First-principles data

1. wurtzite GaN [P63mc], Na on Ga's site, charge 0, spin 1, about Cs symmetry, nucleus: Ga with 4 N at 1.93 to 1.96 Å, 1.96 Å from the atom with the most spin, mean of 2 alike: r2SCAN on HSE06 geometries (remark: the isotropic part lacks core polarization; in a test radical the isotropic part was over 25% off the all-electron value) isotropic hyperfine parameter a(⁶⁹Ga) -46.7 MHz, anisotropic part (A∥ − a_iso)/2 of the ⁶⁹Ga hyperfine interaction 1.10 MHz